## gaseous SiCl2(NCO)⁻, singlet, anion of: dichloro(isocyanato)silicon
ωB97X-D3(BJ) results
Hirshfeld charge of the silicon atom: 0.03 e
Hirshfeld (stockholder) charge of each Cl atom: -0.31 e
Hirshfeld charge on the isocyanato ligand: -0.41 e

## the reaction SiH2CH3* → SiHCH3* + H* on Si-terminated Mo5Si3(110)
rev-vdW-DF2 results
remark: not checked against measurements
reaction energy E_rxn, non-interacting separate adsorbates: -0.06 eV

## single Ru adatom on the Cu(111) surface whose outermost layer is one-quarter Mo
PBEsol results
remark: the added element's arrangement is assumed
shortest adatom–Cu bond length at the saddle point of the hop with the lowest activation energy: 2.29 angstrom
zTS − z_top(clean) for the lowest-barrier hop: 1.42 angstrom
Bader charge at the transition state for the most favourable hop: -0.26 e
absolute value of the Hirshfeld-projected spin moment on the adatom, easiest-hop TS: 0.45 μB

## gas-phase dissociative electron attachment e⁻ + AsCl2(OtBu) → AsCl2 + OtBu⁻
B2GP-PLYP-D3(BJ)//ωB97X-D3(BJ) results
remark: not checked against measurements
reaction threshold energy from thermochemistry at 0 K: 1.39 eV

## Si–O bond cleavage in Si(OH)3-OHf(OH)3 (hafnium silicate cluster model) by HF2⁻ in aqueous solution, associative pathway, 3 additional explicit waters, etchant concentration 1 mol/L
r2SCAN-D4/SMD//B3LYP-D4 results
remark: this method missed its lab check; the metal has fewer neighbors than in many solids, so may react far more easily than its film; the metal may hold too few waters; forms with a further bridge, which can be much lower, were left out
Gibbs energy of activation at 25 °C taken as the largest increase from the reactants or any preceding minimum: 59.4 kJ mol⁻¹
common logarithm of the transition-state theory (TST) rate per bond per second in 1 molar etchant at 25 °C: 2.4

## isolated neutral Tc–Ba diatomic system, lowest electronic state found, relative to the separated-atom limit
scalar-relativistic CCSD(T) results
remark: not checked against measurements
interatomic potential at 0.9 Å: 421.7 eV
interatomic potential at 1 Å: 271.4 eV
interatomic potential at 1.1 Å: 173.7 eV
interatomic potential at 1.2 Å: 112.0 eV
interatomic potential at 1.3 Å: 72.02 eV
interatomic potential at 1.4 Å: 45.55 eV

## Si, Ga_Si–V_Si complex, charge 0, spin 1/2, about Cs symmetry, nucleus: Si with 3 Si at 2.34 to 2.35 Å, with the most spin
r2SCAN on HSE06 geometries results
∫(ρ↑ − ρ↓) dV over the atom's Voronoi cell: 0.506 electrons

## amorphous In-Zn oxide (In:Zn = 2:1), Zn atom (bonded to 4 O; 3.73 Å from the defect) at an O vacancy holding one H (charge -1; as H on metal; the missing O was bonded to 3 In; nearest metals In at 2.0 Å, In at 2.0 Å, In at 2.2 Å, In at 3.3 Å and In at 3.8 Å)
HSE06 on r2SCAN geometries results
remark: such values missed their lab check; a learned potential made the glass; the structure isn't a minimum in HSE06; it may ionize in a larger cell; metals trap two of the electrons, and in HSE06 such forms are almost never as stable as charge +1; includes a lasting rearrangement of the glass
⁶⁷Zn quadrupolar coupling constant C_Q: 28.1 MHz